Calculated properties

* VRh2Sn (I4/mmm, no. 139), +1% biaxial strain in the (001) plane, other dimensions held: SCAN N(E) within ~0.2 eV of E_F 0.681 states/eV per atom, average band velocity magnitude at E_F 3.154 10⁵ m/s, electron spin polarization in an energy window around E_F 59.99 %, maximum site-projected spin moment 1.678 μB, strain energy 3.606 meV per atom, mean in-plane stress σ_∥ (positive = tensile) 4.137 GPa
* IrCoCu2Al4 (Cmm2), +0.75% uniaxial strain along [010]: r2SCAN N(E) within ~0.2 eV of E_F 0.083 states/eV per atom
* Na2MnNiO4 (I-4m2, no. 119), -1.6% biaxial strain in the (100) plane: PBE N(E) within ~0.2 eV of E_F 0.260 states/eV per atom, electron spin polarization in an energy window around E_F 25.35 %, maximum site-projected spin moment 3.336 μB
* ZnWO3 (R-3c), +0.5% uniaxial strain along [11-20]: PBE N(E) within ~0.2 eV of E_F 0.415 states/eV per atom